Calculated properties

When the (C_O + Sr_Hf) complex in ordered Hf0.5Zr0.5O2 in Pc (polar orthorhombic phase, Hf and Zr in alternate (001) planes, charge -1, spin 1/2, on the O site with 2 Hf and 1 Zr at a mean 2.11 Å, about C1 symmetry, nucleus: O with 2 Hf at 2.13 to 2.28 Å and 2 Zr at 2.18 to 2.20 Å, 2.62 Å from the atom with the most spin) is calculated with HSE, the p-projected spin magnetization within the atom's PAW sphere is 0.020 electrons.